Calculated properties

Task: estimate the r²SCAN result for the orthorhombic Zn3CrN4(230) surface (Pmn2_1, No. 31) (without spin polarization).
Answer: surface energy per unit area 1.1 J/m2

Task: estimate the r²SCAN result for the orthorhombic Pt3Ge2(130) surface (Cmcm, No. 63).
Answer: surface energy per unit area 1.0 J/m2

Q: What does r²SCAN give for a (10-11) slab of hexagonal Bi3(TeO6)(BO3) (P6_3, No. 173)?
A: The surface energy per unit area is 0.6 J/m2.

Task: estimate the r²SCAN result for the tetragonal NdZnGa3(213) surface (I4mm, No. 107).
Answer: surface energy per unit area 1.0 J/m2

Q: What does r²SCAN+rVV10 give for the (111) surface of BaZn3Al2 (Cmcm)?
A: The surface energy per unit area is 0.8 J/m2.

Task: estimate the r²SCAN result for the tetragonal Fe2NiB(110) surface (I-4, No. 82).
Answer: surface energy per unit area 2.4 J/m2

Task: estimate the r²SCAN result for the cubic UMn(210) surface (Fd-3m, No. 227).
Answer: surface energy per unit area 2.1 J/m2

Task: estimate the r²SCAN result for the cubic Yb2ZnSe4(111) surface (Fd-3m, No. 227).
Answer: surface energy per unit area 0.6 J/m2

Q: What does r²SCAN give for the orthorhombic CaSnN2(110) surface (Pna2_1, No. 33)?
A: The surface energy per unit area is 1.3 J/m2.

Task: estimate the r²SCAN result for the orthorhombic Hf2Zn3(100) surface (Cmcm, No. 63).
Answer: surface energy per unit area 1.9 J/m2

Q: What does r²SCAN give for the (103) surface of ZnIn2SnP4 (I-42m)?
A: The surface energy per unit area is 0.8 J/m2.

Task: estimate the r²SCAN result for the (010) surface of ZnGa3ON3 (Pmn21).
Answer: surface energy per unit area 1.6 J/m2

Q: What does r²SCAN give for the monoclinic Sr2PrSbO6(112) surface (P2_1/c, No. 14)?
A: The surface energy per unit area is 1.1 J/m2.

Task: estimate the r²SCAN result for the monoclinic Ca2V3O8(111) surface (C2/m, No. 12).
Answer: surface energy per unit area 0.8 J/m2

Q: What does r²SCAN give for the tetragonal AcRh2Sn2(001) surface (P4/nmm, No. 129)?
A: The surface energy per unit area is 1.3 J/m2.

Q: What does r²SCAN give for the orthorhombic CsPbLaF6(013) surface (Imm2, No. 44)?
A: The surface energy per unit area is 0.2 J/m2.